DFT results

[LDA] polar orthorhombic (Pca21) Hf0.5Zr0.5O2 with Lu on 6.25% of the cation sites and compensating vacancies on 1.56% of the O sites, clamped to the polar phase's (001) plane at -2% biaxial strain, in its own lowest orientation, one quasi-random Hf15Zr15Lu2O63 cell (remark: not checked against measurements): minimum pseudocubic lattice parameter = 4.907 angstrom, bpc (apc ≤ bpc ≤ cpc) = 5.097 angstrom, max(apc, bpc, cpc) = 5.226 angstrom